Computed values

Within r2SCAN, a FeSi2Ti2(010) slab in C2/m, monoclinic (3.7 Å thick film) (remark: doubtful: the cells may be in different spin or electronic states, so their differences needn't come from the stated change) is found to have an E_surf of 2.51 J m⁻².
The (10-10) surface of La2Zn3Al6 in P-62m (20.1 Å film) was studied in r2SCAN+SOC, where its E_surf equals 1.35 J m⁻².
Within r2SCAN+D3(BJ)-ATM, the (101) surface of Ti5Se4 in I4/m (9.7 Å film) is found to have an E_surf of 1.65 J m⁻².
Within r2SCAN, a Sn3Te(110) slab in P4/mmm, tetragonal (6.1 Å thick film) is found to have an E_surf of 0.28 J m⁻².
Within r2SCAN, an Au4Pt(101) slab in I4/m, tetragonal (10.3 Å thick film) is found to have an E_surf of 1.25 J m⁻².
Within r2SCAN+SOC, a PtRh4Ti5(101) slab in P4/mmm, tetragonal (5.7 Å thick film) (remark: doubtful: it includes the strain energy of another functional's geometry) is found to have an E_surf of 2.29 J m⁻².
Within r2SCAN+SOC, an O3Sr(010) slab in Aea2, orthorhombic (12.9 Å thick film) is found to have an E_surf of 0.58 J m⁻².
Within PET-OMAD-S (machine-learned potential), an AuPd4Sc(100) slab in Cmmm, orthorhombic (8.0 Å thick film) is found to have an E_surf of 1.69 J m⁻².
Within PBEsol, the (100) surface of SrCaCr2O8 in I-4m2 (11.1 Å film) is found to have an E_surf of 0.28 J m⁻².
Within PBEsol, the (10-10) surface of Ti3Co2Cu in P-3m1 (10.9 Å film) is found to have an E_surf of 2.34 J m⁻².
Within MACE-MPA-0 (machine-learned potential), the (11-20) surface of LiCaSn in P-6m2 (7.3 Å film) is found to have an E_surf of 0.68 J m⁻².
The (110) surface of CaMgLa2 in P4/mmm (11.3 Å film) was studied in r2SCAN+D3(BJ)-ATM, where its E_surf equals 0.79 J m⁻².
Within r2SCAN, the (11-20) surface of TaSi2C3 in P3m1 (4.2 Å film) is found to have an E_surf of 1.25 J m⁻².
Within PBEsol, a Ca2Fe2Ge2N(010) slab in C2/m, monoclinic (9.8 Å thick film) is found to have an E_surf of 1.68 J m⁻².
Within PBEsol, an AuCuZn2(100) slab in Pmmn, orthorhombic (4.4 Å thick film) is found to have an E_surf of 1.03 J m⁻².
Within r2SCAN, an Al2Ge4Sr3(110) slab in C2/m, monoclinic (3.9 Å thick film) is found to have an E_surf of 0.81 J m⁻².